DFT results

Li₂HgSiS₃Se in Cm, No. 8
functional: PBEsol
polycrystalline shear modulus in the Voigt-Reuss-Hill approximation: 17.24 GPa
Young's modulus E in the Hill approximation: 45.61 GPa
Hill-averaged Poisson ratio: 0.323
aggregate compressional wave velocity V_P: 3.998 km s⁻¹
aggregate shear-wave velocity V_S: 2.044 km s⁻¹

CaLaGa₄ in F4̄3m, No. 216
functional: MACE-MPA-0 (machine-learned potential)
remark: without LO-TO splitting
highest-frequency Γ mode without LO–TO splitting: 175 cm-1